First-principles data

Crystal	Space group	System	Method	Remark	Isotropic ¹¹⁵In hyperfine coupling a [MHz]	Axial ¹¹⁵In hyperfine coupling b (A∥ = a + 2b) [MHz]
bixbyite In2O3	Ia-3	Hf on In's site next to Mg on In's site, charge +1, spin 1/2, on the In site with 6 O at a mean 2.18 Å and the In site with 6 O at a mean 2.19 Å, about C1 symmetry, nucleus: In with 6 O at 2.13 to 2.19 Å, 2.19 Å from the atom with the most spin	DD-PBE0 on HSE06 geometries	the isotropic part lacks core polarization	-159	-4.02